{"formula": "WAlScO6", "sg": "P-31c, No. 163", "xc": "r2SCAN+D3(BJ)", "formation energy [eV per atom]": -3.03}